DFT results

reaction Zr(N(CH3)2)3(Cp)* + H* → Zr(N(CH3)2)3* + CpH* on Al-terminated D023-ZrAl3(110)
functional: optB88-vdW//rev-vdW-DF2
remark: the same calculation in rev-vdW-DF2 missed its lab check; a lower path, on which other bonds change too, may exist; a lower minimum lies just before the saddle
transition-state energy relative to the separately adsorbed reactants: 1.34 eV

reaction NH$_{3}$* + I* → NH$_{2}$* + HI* on Al/Cu-terminated η2-CuAl(001) (axes b < c < a)
functional: r2SCAN+rVV10//rev-vdW-DF2
remark: the same calculation in rev-vdW-DF2 missed its lab check; a lower minimum lies just before the saddle
transition-state energy relative to the separately adsorbed reactants: 2.13 eV

reaction Ni(tmeda)Cl2* + Si* → Ni(tmeda)Cl* + SiCl* on Ni/Si-terminated NiSi(111) precovered with 2.6 Si per nm², 1.54 nm² cell, tmeda: tetramethylethylenediamine
functional: rev-vdW-DF2
remark: this method missed its lab check on clean surfaces' barriers; an adsorbed state may be short-lived; further bonds break past the saddle
transition-state energy relative to the separately adsorbed reactants: 0.49 eV

the reaction H2* + Cl* → HCl* + H* on Al-terminated Al3Ti(110) precovered with 11.4 Cl per nm², 1.4 nm² cell
functional: optB88-vdW//rev-vdW-DF2
remark: the same calculation in rev-vdW-DF2 missed its lab check on clean surfaces' barriers; the surface itself rearranges; an adsorbed state may be short-lived; the layer rearranges into a lower form than its reference; the layer has a lower arrangement that the search missed; the barrier may be far too high, as the path may not begin at the reactant's lowest pose; the layer rearranges into a higher form than its reference, and a lower one may exist; may include a further rebuilding of the surface; a lower path, on which other bonds change too, may exist; a lower path may have been missed
transition-state energy relative to the separately adsorbed reactants: 2.90 eV

the reaction CH3C(CH2)O* + O* → CH3C(CH)O* + OH* on W(110)
functional: RPBE//rev-vdW-DF2
transition-state energy relative to the separately adsorbed reactants: 1.38 eV

step MoI$_{4}$* + H* → MoI$_{3}$* + HI* on Mo(110) with a preadsorbed H coverage of 10.7 nm⁻², in-plane cell area 1.12 nm²
functional: RPBE//rev-vdW-DF2
remark: it may split as it lands; the barrier may be too high, as the path starts above the reactants' lowest state; close to its periodic image, so may depend on the cell's size; only an estimate, as no saddle converged
transition-state energy relative to the separately adsorbed reactants: 2.31 eV

reaction Ru(dmpd)2* + O* → Ru(CH3C(CH2)CC(CH2)CH3)(dmpd)* + OH* on Ru(10-11), dmpd: 2,4-dimethylpentadienyl
functional: rev-vdW-DF2
remark: this method missed its lab check
transition-state energy relative to the separately adsorbed reactants: 0.91 eV

surface reaction Ir(CH$_{2}$CHCH$_{2}$)$_{3}$* + O* ⟶ Ir(CH$_{2}$CHCH$_{2}$)$_{2}$* + CH$_{2}$CH(CH$_{2}$)O* on the Ir(100) slab
functional: rev-vdW-DF2
remark: this method missed its lab check; only an estimate, as no saddle converged
transition-state energy relative to the separately adsorbed reactants: 0.33 eV